We ran r2SCAN+U on NiInGaF6 (space group P312) and found that its K/G is 2.93, its vl is 3.88 km/s, its transverse acoustic velocity is 1.88 km/s, its Debye sound velocity vD is 2.11 km/s, its Debye temperature TD is 251 K and its κ_min is 0.68 W/mK.